[r2SCAN] ordered Al₀.₅In₀.₅Bi₂Se₄ (P2/m) (remark: doubtful: it relaxed to a cell whose proportions differ from the given one's by over 8%): N(E) within ~0.4 eV of EF = 0.357 states/eV per atom
[r2SCAN] CoAl2 (P4/mmm), Cd substituting for Al, 1 in 16: N(E) within ~0.4 eV of EF = 0.391 states/eV per atom
[SCAN] Al₂GaN₂As (P1), neutral arsenic vacancy (site 1 of 2), 24 atoms per supercell: N(E) within ~0.4 eV of EF = 0.118 states/eV per atom
[SG4] Rh₂Mg (Fd3̄m), lead replacing magnesium, x_Pb = 25%: N(E) within ~0.4 eV of EF = 0.923 states/eV per atom
[r2SCAN] LaIr2PdAl4 (R-3m), Cd substituting for Al (13-fold site), 1 in 16: N(E) within ~0.4 eV of EF = 0.376 states/eV per atom
[v2-sregTM] ZrCo3B2 (R-3m), V substituting for Zr (site 1 of 2), 1 in 6: N(E) within ~0.4 eV of EF = 0.524 states/eV per atom, spin polarization near the Fermi level = -1.04 %, net μ_spin per cell = 1.015 μ_B, maximum local spin moment = 0.984 μ_B
[vdW-DF3-opt1] Ni₃CoVSi₇ (Amm2), antimony replacing silicon (site 3 of 5), substitution level 1/14: N(E) within ~0.4 eV of EF = 0.444 states/eV per atom
[SG4] Rh₈ZrSb₂ (Immm): N(E) within ~0.4 eV of EF = 0.825 states/eV per atom